DFT results

crystal	space group	system	theory	ionization potential [eV]
AlBN2	-	C-on-N substitution (C_N) (next to 2 B) in a sheet, site fraction 1/16	optB88-vdW	5.38
In4AlP3Sb2	Cm	(0 1 0) face, d_slab = 8.5 Å	DFT-PBEsol	5.03